Calculated properties

crystal & space group & case & method & remark & result \\
\hline
clean (110) surface of molybdenum & - & C atom (bonded to H and 2 O, and to Mo of the surface) of intact adsorbed HCOOH, at a coverage of 0.89/nm² & PBEsol ΔSCF on r²SCAN+rVV10 geometries & not checked against measurements & C 1s core-level shift relative to C bonded to H and 2 O in gas-phase HCOOH, with the work function of the adsorbate-free surface added -4.58 eV \\
low-cristobalite SiO$_{2}$ (101) facet terminated by single silanols at 4.9/nm² & - & C atom (in a molecule with no bond to the surface; bonded to 4 C; one of 2 alike) of intact adsorbed 2,2,6,6-tetramethyl-3,5-heptanedione (enol), at a coverage of 0.61/nm² & r²SCAN ΔSCF on r²SCAN+rVV10 geometries & not checked against measurements & core-level C 1s binding-energy shift (relative to C bonded to 4 C in gaseous Hthd, 1.53, 1.53, 1.54 and 1.54 Å from its heavy neighbours) 0.32 eV; initial-state part of the C 1s shift (relative to C bonded to 4 C in gaseous Hthd, 1.53, 1.53, 1.54 and 1.54 Å from its heavy neighbours) 0.88 eV; final-state (screening) part of the C 1s shift (relative to C bonded to 4 C in gaseous Hthd, 1.53, 1.53, 1.54 and 1.54 Å from its heavy neighbours) -0.56 eV \\
Ru(0001)-p(2×2)-O (θ = 1/4, hcp sites) & - & C atom (in C2H6N; bonded to 3 H and N; C-N 1.46 Å) of the adsorbed product of the step Ti(NMe2)4 → Ti(NMe2)3* + NMe2*, at a coverage of 0.99/nm² & PBEsol ΔSCF on r²SCAN+rVV10 geometries & not checked against measurements; the product may have lower forms & C 1s BE shift vs. C bonded to 3 H and N in Ti(NMe2)4(g) (adsorbate-free surface WF added) -0.11 eV \\
hydroxylated wurtzite ZnO(0001), with 5.6 bridging OH per nm² & - & C atom (in C5H7O2; bonded to 3 H and C; one of 2 alike) of reacted acetylacetone (enol) (split into C5H7O2 (on Zn) and H (on O)), coverage 0.92 per nm² & r²SCAN ΔSCF on r²SCAN+rVV10 geometries & not checked against measurements; the slab has an unscreened polarization field; other products may be lower & C 1s binding energy shift relative to C bonded to 3 H and C in gas-phase Hacac (1.50 Å from its heavy neighbor) -1.91 eV; initial-state part of the C 1s shift (relative to C bonded to 3 H and C in gaseous Hacac, 1.50 Å from its heavy neighbour) -0.64 eV; final-state (screening) part of the C 1s shift (relative to C bonded to 3 H and C in gaseous Hacac, 1.50 Å from its heavy neighbour) -1.27 eV \\
Si(100)-(2×1) with the dangling bond of every dimer atom saturated by one H & - & C atom (in C5H9O2; bonded to H, O and 2 C) of reacted acetylacetone (enol) (turned into C5H9O2 (with H from the slab, on Si)), at a coverage of 0.85/nm² & HSE06 ΔSCF on r²SCAN+rVV10 geometries & not checked against measurements; other products may be lower & C 1s core-level shift relative to C bonded to O and 2 C in gas-phase Hacac (heavy-atom neighbors at 1.25, 1.43 and 1.50 Å) -2.06 eV \\
diamond-cubic Ge & #227 & complex formed by C at a substitutional site and Al at a substitutional site, at the measured lattice, charge -1, atom: C with 1 Al at 2.06 Å and 3 Ge at 2.08 Å, part of the defect & r²SCAN ΔSCF & such values missed their lab check; one k-point can split like atoms by about 0.3 eV & C 1s core-level shift with respect to C_Ge in the 0 charge state -0.70 eV; initial-state contribution to the C 1s core-level shift relative to substitutional C on the Ge site in charge state 0 -0.83 eV; final-state screening term in ΔE$_{B}$(C 1s) relative to C_Ge(q = 0) 0.13 eV \\
clean (111) surface of iridium & - & C atom (in C2H6B; bonded to 3 H and B) of reacted BMe3 (split into C2H6B (on Ir) and CH3 (on Ir)), at a coverage of 0.98/nm² & r²SCAN ΔSCF on r²SCAN+rVV10 geometries & not checked against measurements; other products may be lower & core-level C 1s binding-energy shift (relative to C bonded to 3 H and B in gaseous BMe3, after adding the adsorbate-free surface's work function) -1.40 eV; initial-state part of the C 1s shift (relative to C bonded to 3 H and B in gaseous BMe3, after adding the adsorbate-free surface's work function) 1.17 eV; final-state (screening) part of the C 1s shift (relative to C bonded to 3 H and B in gaseous BMe3, after adding the adsorbate-free surface's work function) -2.57 eV \\
bare TiN(100) & - & C atom (in C3H9Si; bonded to 3 H and Si, and to Ti of the surface) of reacted SiMe3Cl (split into C3H9Si (on N and Ti) and Cl (on Ti)), coverage 0.86 per nm² & RPBE ΔSCF on r²SCAN+rVV10 geometries & not checked against measurements; other products may be lower & work-function-corrected C 1s BE shift (adsorbate-free surface Φ added) relative to C bonded to 3 H and Si in gas-phase TMSCl -2.44 eV \\
amorphous HfO2 with 6.7 OH per nm² & - & C atom (in CH3O3S; bonded to 3 H and S) of reacted MeSO3H (split into CH3O3S (on Hf) and H (on O)), coverage 0.84 per nm² & PBEsol ΔSCF on r²SCAN+rVV10 geometries & not checked against measurements; one small patch, and a learned potential made the glass; other products may be lower & C 1s BE shift relative to C coordinated to 3 H and one S in methanesulfonic acid (MSA) vapor -1.79 eV \\
bare (001) surface of C54-TiSi$_{2}$ & - & C atom (in C4F3; bonded to F and C, and to Si and Ti of the surface) of reacted hexafluorobutadiene (split into C4F3 (on Si and Ti) and 3 × F (on Ti)), at a coverage of 0.64/nm² & PBEsol ΔSCF on r²SCAN+rVV10 geometries & not checked against measurements; the thin slab distorts; the surface is metastable, as it has a lower form; other products may be lower & C 1s CLS (reference: C bonded to 2 F and C in C$_{4}$F$_{6}$ gas, adsorbate-free surface WF added) -6.72 eV \\
bare, unpassivated (0001) surface of the α polymorph of Al$_{2}$O$_{3}$ & - & C atom (bonded to H, C and S; C-C 1.36 Å, C-S 1.71 Å) of intact adsorbed thiophene, at a coverage of 0.73/nm² & HSE06 ΔSCF on r²SCAN+rVV10 geometries & not checked against measurements & core-level C 1s binding-energy shift (relative to C bonded to H, C and S in gaseous thiophene) 0.06 eV \\
(0001) surface of β-Si$_{3}$N$_{4}$ with NH$_{2}$ and NH coverages of 6.0 and 6.0 nm⁻² & - & C atom (in C4H11NSi; bonded to H, N and C) of the adsorbed product of the step N-SiH2(NEt2)* + H → N-SiH2(NEtCHMe)* + H2 (earlier: SiH2(NEt2)2 binds at N-H and loses NEt2 as HNEt2), at a coverage of 0.67/nm² & PBEsol ΔSCF on r²SCAN+rVV10 geometries & not checked against measurements; the product may have lower forms; about the mean of a spin-split line & core-level C 1s binding-energy shift (relative to C bonded to 2 H, N and C in gaseous SiH2(NEt2)2) -2.15 eV \\